We ran WC on Pt7Al (#225) (at 4 GPa) and found that its theoretical band gap is 0.0 eV. We ran TM on Pt4Ni3 (R3) (spins ferromagnetic) and found that its theoretical band gap is 0.0 eV. When BeZnSe2 (P1) is calculated with GW (G0W0@r2SCAN), the theoretical band gap is 3.8 eV. When Cs3SO4F (#140) is calculated with MVS, the theoretical band gap is 6.6 eV. When NaNbS2 (#187) is calculated with HISS+SOC, the theoretical band gap is 1.1 eV. When ordered Mg0.5Zn0.5PbS2 (#82) (at 2 GPa) is calculated with HSE06, the theoretical band gap is 2.0 eV. When MgTiCdGa (#47) (-1% biaxial strain in the (010) plane) is calculated with LAK, the theoretical band gap is 0.0 eV. When Ti9O17 (P-1) (-1% biaxial strain in the (010) plane) is calculated with HSE06, the theoretical band gap is 0.0 eV.